Computed values

crystal & symmetry & system & method & remark & O vacancy migration barrier along the lowest-energy path (HSE06) [eV] \\
\hline
NbMnLaSrO$_{6}$ & Pc & - & HSE06 (on a learned potential's structures, which DFT didn't relax again where its forces were small, with any size correction from that potential's own relaxations, and in HSE06's lattice) & here with no correction for the supercell's size & 0.86 \\
SnTiO$_{4}$ & P$\bar{4}$2$_{1}$m & ion: O, by: vacancy, directions: 1 & a search for hops corrected in HSE06 (with a learned potential, which alone relaxed some or all structures) & here with no correction for the supercell's size & 1.16 \\
rhombohedral TiBaO$_{3}$ & R3m & - & HSE06 (on a learned potential's structures, which DFT didn't relax again where its forces were small, with any size correction from that potential's own relaxations, and in HSE06's lattice) & here with no correction for the supercell's size & 0.40 \\
Nb$_{3}$TiO$_{6}$ & R$\bar{3}$ & - & a search for hops corrected in HSE06 (with a learned potential, which alone relaxed some or all structures) & here with no correction for the supercell's size & 1.79 \\
CdSb$_{2}$O$_{6}$ & P4$_{2}$/mnm & - & HSE06 (on a learned potential's structures, which DFT didn't relax again where its forces were small, with any size correction from that potential's own relaxations, and in HSE06's lattice) & here with no correction for the supercell's size & 0.96 \\
delafossite CuFeO2 & R-3m & ion: O, by: vacancy, directions: 1 & a search for hops corrected in HSE06 (with a learned potential, which alone relaxed some or all structures) & here with no correction for the supercell's size & 0.60 \\
LaNiO6SrTa & No. 8 & - & a search for hops corrected in HSE06 (with a learned potential, which alone relaxed some or all structures) & here with no correction for the supercell's size & 0.78 \\